Calculations on alpha-MoTe2 (-1% uniaxial strain along [11-20]) with rev-vdW-DF2 yield an E_strained − E_unstrained of 0.996 meV per atom and a tension-positive uniaxial stress of -1.214 GPa.